Calculated properties

Task: estimate the r2SCAN on r2SCAN+rVV10 geometries result for reacted EtI (split into C2H5 (on Ru) and I (on Ru)) on adsorbate-free Ru(0001) (θ = 0.99 nm⁻²) (remark: other products may be lower).
Answer: work function after adsorption 4.27 eV

Task: estimate the r2SCAN on r2SCAN+rVV10 geometries result for intact adsorbed aniline on Mo(110)-(2×1) with 0.5 ML of O in threefold hollow sites (θ = 0.89 nm⁻²).
Answer: work function after adsorption 4.18 eV